First-principles data

| compound | symmetry | case | functional | volume [Å³/atom] |
|---|---|---|---|---|
| V2GaC | P63/mmc | -0.5% uniaxial strain along [1-100] | PET-MAD-S 1.6 (machine-learned potential) | 11.7 |
| ordered SnS$_{0.2}$Se$_{0.8}$ | C2/m | - | SevenNet-0 (machine-learned potential) | 27.2 |